DFT results

Pt4Cu3 [I4/mmm] (on the lattice of Au4Cu3) was studied in optPBE-vdW, where its calculated E_gap equals 0.00 eV.
Within DFT-HSE06, MgCu2TiS4 [I-4] (remark: doubtful) is found to have a hole eff. mass (directional harmonic avg.) of 1.239 m_e.
Zn3CdSi4As6Sb2 [P1] was studied in SevenNet-0 (machine-learned potential), where its E_form equals -0.11 eV per atom.
MnNi3S4 [P-43m] was studied in LAK, where its near-Fermi-level density of states (DOS, window half-width ≈ 0.2 eV) equals 0.546 states/eV per atom.